DFT results

When the (11-20) Fe5Ge surface (No. 164) (t_film = 8.0 Å) is calculated with HSE06 (remark: doubtful: it includes the strain energy of another functional's geometry), the surface energy is 1.66 J/m². When the (10-10) WCr2 surface (No. 194) (t_film = 4.1 Å) is calculated with HISS (remark: doubtful: it includes the strain energy of another functional's geometry), the surface energy is 3.71 J/m². When the (11-20) CaZnSi surface (No. 194) (t_film = 10.4 Å) is calculated with r2SCAN, the surface energy is 1.25 J/m². We ran PBEsol on the (010) surface of NiCu5Al6 (Cmmm) (18.5 Å film) and found that its surface energy is 1.01 J/m². We ran SOGGA on the (010) CsNa2F3 surface (No. 71) (t_film = 11.4 Å) (remark: doubtful: it includes the strain energy of another functional's geometry) and found that its surface energy is 0.29 J/m². We ran r²SCAN+SOC on the (100) surface of Pd2CuIn (I4/mmm) (10.1 Å film) and found that its surface energy is 1.44 J/m². When the (100) LaAg2Al2 surface (No. 129) (t_film = 11.0 Å) is calculated with HSEsol (remark: doubtful: it includes the strain energy of another functional's geometry), the surface energy is 1.28 J/m². When the (010) CsK2Cl3 surface (No. 71) (t_film = 9.8 Å) is calculated with PET-MAD-S 1.6 (machine-learned potential), the surface energy is 0.12 J/m².